Calculated properties

crystal & symmetry & theory & remark & alloy formation enthalpy from the Pm$\bar{3}$m parent compounds In$_{3}$Ga and Cu$_{3}$Ga [meV atom⁻¹] \\
\hline
InCu$_{2}$Ga & P4/mmm & mBEEF & doubtful: it includes the strain energy of another functional's geometry & 126.3 \\